DFT results

* PtZr2Sc [Immm]: r2SCAN DOS at the Fermi level (SOC included) 0.61 per eV per atom, cohesion energy calculated with SO coupling 5.68 eV atom⁻¹
* AgIr2Y3 [P4/mmm]: r2SCAN DOS at the Fermi level (SOC included) 0.55 per eV per atom
* MnCrTa4 [P4/mmm]: r2SCAN DOS at the Fermi level (SOC included) 0.64 per eV per atom, cohesion energy calculated with SO coupling 6.15 eV atom⁻¹
* ZnPt3Y4 [Pmm2]: r2SCAN DOS at the Fermi level (SOC included) 0.55 per eV per atom, cohesion energy calculated with SO coupling 5.25 eV atom⁻¹